Simulation summary

reaction HfF₄(PH₃)(g) + e⁻ → HfF₄⁻(g) + PH₃(g) by ωB97M-V//ωB97X-D3(BJ) (remark: not checked against measurements) => thermochemical reaction threshold ΔE(0 K) 0.01 eV